First-principles data

| Crystal | Symmetry | System | Theory | Result |
|---|---|---|---|---|
| YAlF6 (yttrium aluminum fluoride) | Fm-3m | +1.5% biaxial strain parallel to (001) | LDA | atomic volume 15.5 A^3/atom |
| ordered BeCd0.25Zn0.75Se2 | P3m1 | - | HLE16 | effective mass of electrons 0.26 m₀ |